{"formula": "clean tungsten (110) surface", "case": "bis(ethylcyclopentadienyl)ruthenium adsorbed on a full inhibitor layer of pyridine (bound by pyridine → C5H4N* + ½ H2; 4.7 per nm²), surface cell area 1.48 nm²", "xc": "transition-state theory on optB88-vdW//r2SCAN+rVV10", "remark": "not checked against measurements; with estimated vibrations", "activation energy of non-dissociative desorption at 250 °C (Arrhenius) [eV]": 0.78, "decadic logarithm of the molecular desorption rate constant in s⁻¹ at 150 °C": 8.9, "decadic logarithm of the molecular desorption rate constant in s⁻¹ at 250 °C": 10.7, "decadic logarithm of the molecular desorption rate constant in s⁻¹ at 350 °C": 11.9}